Calculated properties

Formula, Space group, System, Theory, Remark, Result
ordered EuGa₀.₅Al₁.₅, "R-3m, #166", -1.5% biaxial strain in the (0001) plane, PBEsol, doubtful, DOS near E_F (about ±0.2 eV) 1.170 states/eV per atom; spin polarization near the Fermi level 64.91 %
TlPt₅As, "P4/mmm, #123", -, PBE, -, DOS near E_F (about ±0.2 eV) 0.191 states/eV per atom
Ge₃C₂, "Imm2, #44", at 4 GPa, GFN1-xTB (tight binding), -, DOS near E_F (about ±0.2 eV) 0.131 states/eV per atom
ZnNi₂TiSr, "Amm2, #38", +1% biaxial strain in the (001) plane, PBEsol, -, DOS near E_F (about ±0.2 eV) 0.858 states/eV per atom; strain energy 0.617 meV atom⁻¹; mean in-plane stress (negative in compression) 0.682 GPa